Simulation summary

We ran PET-OMat-S (machine-learned potential) on a (11-20) slab of InAlO3 (space group R3c) (10.3 Å thick layer) and found that its γ_surf is 1.18 J/m2. We ran r2SCAN+rVV10 on a (001) slab of IrGe (space group Pnma) (6.3 Å thick layer) (remark: doubtful: it includes the strain energy of another functional's geometry) and found that its γ_surf is 1.88 J/m2. We ran DFT (PBE) on a (110) slab of NaCl-type SnTe (4.5 Å thick layer) and found that its γ_surf is 0.15 J/m2. When a (001) slab of scheelite-type AgReO4 (11.6 Å thick layer) is calculated with DFT (r2SCAN), the γ_surf is 0.28 J/m2. We ran optB88-vdW on a (11-20) slab of WC-type NbN (space group P-6m2) (8.8 Å thick layer) (remark: doubtful: it includes the strain energy of another functional's geometry) and found that its γ_surf is 3.25 J/m2. When a (11-20) slab of Ge3C (space group P63mc) (5.5 Å thick layer) is calculated with DFT (PBEsol) (remark: doubtful: it includes the strain energy of another functional's geometry), the γ_surf is 0.83 J/m2. We ran RPBE+D3 on a (11-20) slab of wurtzite GaP (15.3 Å thick layer) (remark: doubtful: it includes the strain energy of another functional's geometry) and found that its γ_surf is 0.86 J/m2. As measured, GaP (zinc-blende, F-43m) has a surface energy of 1.9 J/m² ((110) face). When a (11-20) slab of HfTaC2 (space group R-3m) (6.4 Å thick layer) is calculated with DFT (r2SCAN) (remark: doubtful: it includes the strain energy of another functional's geometry), the γ_surf is 3.69 J/m2. When the (001) surface of FeB-type TiSi (space group Pnma) (12.4 Å film) is calculated with DFT (r2SCAN), the γ_surf is 2.59 J/m2. We ran DFT (LDA) on the (110) surface of Ta2NbIr (space group Fm-3m) (4.5 Å film) (remark: doubtful: it includes the strain energy of another functional's geometry) and found that its γ_surf is 2.82 J/m2. We ran DFT (PBEsol) on a (100) slab of K2PtH4 (space group I4/mmm) (5.7 Å thick layer) and found that its γ_surf is 0.23 J/m2. We ran PET-OMAD-S (machine-learned potential) on a (11-20) slab of HfMoN2 (space group P-6m2) (6.0 Å thick layer) and found that its γ_surf is 1.75 J/m2. When a (010) slab of Cu2InAlO4 (space group C2/m) (4.6 Å thick layer) is calculated with DFT (PBEsol), the γ_surf is 1.09 J/m2. When the (110) surface of chalcopyrite BeSnAs2 (space group I-42d) (11.9 Å film) is calculated with DFT (r2SCAN), the γ_surf is 0.84 J/m2. When a (100) slab of CoPdGe2 (space group P21) (4.8 Å thick layer) is calculated with SevenNet-l3i5 (machine-learned potential), the γ_surf is 0.61 J/m2. When a (010) slab of In3PSb2 (space group Imm2) (13.4 Å thick layer) is calculated with DFT (PBE) (remark: doubtful: it includes the strain energy of another functional's geometry), the γ_surf is 0.35 J/m2.